We ran PBEsol on W2PtSe2Te4 (space group #156) (remark: doubtful: it includes the strain energy of another functional's geometry) and found that its formation energy is -0.05 eV/atom.
We ran PBE on CuPt-ordered Ga2PAs (space group R3m) and found that its formation energy is -0.38 eV/atom.